DFT results

NbZr$_{4}$C$_{5}$ (R$\bar{3}$m), point defect Va$_{\mathrm{C}}$[0] (site 2 of 3), 30-atom cell, from the pure elements by optB88-vdW (remark: doubtful: it includes the strain energy of another functional's geometry) => ΔE$_{f}$ 1.27 eV
braggite (Pt$_{3}$PdS$_{4}$), point defect Va$_{\mathrm{Pt}}$[0] (site 1 of 2), 32-atom cell, from the pure elements by r2SCAN+SOC => ΔE$_{f}$ 2.17 eV
MoV$_{2}$ (Fd$\bar{3}$m), point defect Va$_{\mathrm{Mo}}$[0], 24-atom cell, Mo-rich by GGA-PBEsol => ΔE$_{f}$ 5.35 eV
Pb$_{4}$S$_{2}$SeTe (Pm), point defect Va$_{\mathrm{Pb}}$[0] (next to 1 S, 4 Se and 1 Te), 32-atom cell, from the pure elements by r2SCAN+rVV10 => ΔE$_{f}$ 2.41 eV
TlWOBr$_{4}$ (C2/m), point defect Va$_{\mathrm{Br}}$[0] (site 2 of 2), 28-atom cell, from the pure elements by r2SCAN+rVV10 => ΔE$_{f}$ 2.60 eV
AlGa$_{3}$As$_{2}$Sb$_{2}$ (Pm), point defect As$_{\mathrm{Sb}}$[0] (next to 4 Ga), 32-atom cell, from the pure elements by r2SCAN+D3(BJ)-ATM => ΔE$_{f}$ -0.53 eV
GaV$_{5}$B$_{2}$ (I4/mcm), point defect Va$_{\mathrm{B}}$[0], 32-atom cell, from the pure elements by PET-OMAD-S (machine-learned potential) => ΔE$_{f}$ 3.37 eV
Mg3Cd2HgTe6 (P3m1), neutral Cd-on-Mg antisite (site 3 of 3), 48-atom cell, from the pure elements by r2SCAN+SOC (remark: doubtful: it includes the strain energy of another functional's geometry) => ΔE$_{f}$ 0.98 eV
AcOH (R$\bar{3}$m), point defect Va$_{\mathrm{Ac}}$[0], 24-atom cell, from the pure elements by r²SCAN => ΔE$_{f}$ 12.60 eV
β1-ThK$_{2}$F$_{6}$, point defect Va$_{\mathrm{F}}$[0] (10-fold site), 27-atom cell, from the pure elements by HSE (remark: doubtful: it includes the strain energy of another functional's geometry) => ΔE$_{f}$ 6.55 eV
Al$_{4}$Ga$_{3}$P$_{3}$Sb$_{4}$ (Cm), point defect Va$_{\mathrm{Ga}}$[0] (next to 4 Sb), 42-atom cell, from the pure elements by GGA-PBEsol (remark: doubtful) => ΔE$_{f}$ 1.93 eV
SnAu$_{5}$Y$_{6}$ (Cmmm), point defect Va$_{\mathrm{Y}}$[0] (next to 7 Au, 1 Sn and 6 Y), 36-atom cell, from the pure elements by MACE-MPA-0 (machine-learned potential) => ΔE$_{f}$ 1.55 eV
Al$_{6}$Ba$_{5}$ (P$\bar{6}$m2), point defect Va$_{\mathrm{Ba}}$[0] (16-fold site), 33-atom cell, Al-rich by r²SCAN => ΔE$_{f}$ 0.93 eV
HfTi3N4 (I4/mmm), neutral N vacancy (next to 2 Hf and 4 Ti), 32-atom cell, from the pure elements by MACE-MPA-0 (machine-learned potential) => ΔE$_{f}$ 2.90 eV
Ba3SeO6 (R-3), neutral Ba vacancy (9-fold site), 30-atom cell, from the pure elements by GGA-PBEsol => ΔE$_{f}$ 8.12 eV
VHf$_{4}$C$_{5}$ (I4/mmm), point defect Va$_{\mathrm{Hf}}$[0] (site 2 of 2), 50-atom cell, from the pure elements by GGA-PBEsol => ΔE$_{f}$ 8.73 eV
Pd$_{14}$TiZr (P4/mmm), point defect Va$_{\mathrm{Pd}}$[0] (site 1 of 5), 32-atom cell, from the pure elements by HSE (remark: doubtful: it includes the strain energy of another functional's geometry) => ΔE$_{f}$ 1.51 eV
Al$_{2}$InSc$_{5}$ (I4/mcm), point defect In$_{\mathrm{Sc}}$[0] (12-fold site), 32-atom cell, from the pure elements by r2SCAN+SOC (remark: doubtful: it includes the strain energy of another functional's geometry) => ΔE$_{f}$ 0.43 eV
AuRuNb$_{6}$ (Pm$\bar{3}$), point defect Va$_{\mathrm{Ru}}$[0], 32-atom cell, from the pure elements by PET-OMat-S (machine-learned potential) => ΔE$_{f}$ 3.43 eV
Pt$_{2}$IrS$_{6}$ (C2/m), point defect Va$_{\mathrm{Pt}}$[0], 27-atom cell, from the pure elements by vdW-DF-cx (remark: doubtful: it includes the strain energy of another functional's geometry) => ΔE$_{f}$ 2.96 eV
Zn$_{3}$Cd$_{4}$SeTe$_{6}$ (R3m), point defect Va$_{\mathrm{Te}}$[0] (site 4 of 6), 42-atom cell, from the pure elements by GGA-PBEsol => ΔE$_{f}$ 2.31 eV
Bi$_{4}$Ag$_{3}$YBa$_{2}$ (P$\bar{4}$m2), point defect Y$_{\mathrm{Ba}}$[0], 30-atom cell, from the pure elements by GGA-PBEsol (remark: doubtful) => ΔE$_{f}$ 1.66 eV
NbTaO$_{5}$ (C2), point defect Va$_{\mathrm{Nb}}$[0], 28-atom cell, from the pure elements by GGA-PBEsol => ΔE$_{f}$ 12.72 eV
Al$_{2}$In$_{2}$N$_{3}$P (Pm), point defect P$_{\mathrm{i}}$[0], 32-atom cell, from the pure elements by DFT-LDA (remark: doubtful: it includes the strain energy of another functional's geometry) => ΔE$_{f}$ 2.18 eV
SnSSe (C2), point defect Va$_{\mathrm{Sn}}$[0], 36-atom cell, from the pure elements by MS0 (remark: doubtful: it includes the strain energy of another functional's geometry) => ΔE$_{f}$ 2.22 eV
Pt9Cu2In (P4/mmm), neutral Cu-on-Pt antisite (site 2 of 4), 24-atom cell, from the pure elements by AM05 (remark: doubtful: it includes the strain energy of another functional's geometry) => ΔE$_{f}$ 0.18 eV
FeSr$_{2}$As$_{2}$O$_{6}$ (C2/m), point defect O$_{\mathrm{i}}$[0], 33-atom cell, from the pure elements by GAM (remark: doubtful: it includes the strain energy of another functional's geometry) => ΔE$_{f}$ -1.24 eV
Ga$_{6}$InAs$_{3}$Sb$_{4}$ (Imm2), point defect Va$_{\mathrm{Sb}}$[0] (site 4 of 4), 28-atom cell, from the pure elements by rev-vdW-DF2 (remark: doubtful: it includes the strain energy of another functional's geometry) => ΔE$_{f}$ 2.07 eV
RhTi$_{3}$Hf$_{2}$ (R$\bar{3}$m), point defect Hf$_{\mathrm{Ti}}$[0], 24-atom cell, from the pure elements by PET-OMAD-S (machine-learned potential) => ΔE$_{f}$ 0.29 eV
Sn$_{4}$S$_{3}$SeTe$_{4}$ (P3m1), point defect Se$_{\mathrm{S}}$[0] (site 3 of 3), 36-atom cell, from the pure elements by r2SCAN+D3(BJ) => ΔE$_{f}$ 0.04 eV
Ni$_{4}$Pd$_{2}$FeMn (Pmm2), point defect Va$_{\mathrm{Ni}}$[0] (site 1 of 4), 32-atom cell, from the pure elements by r²SCAN => ΔE$_{f}$ 1.66 eV
Zr5Sn3S (P63/mcm), neutral Sn vacancy, 36-atom cell, from the pure elements by r2SCAN+SOC (remark: doubtful: it includes the strain energy of another functional's geometry) => ΔE$_{f}$ 3.80 eV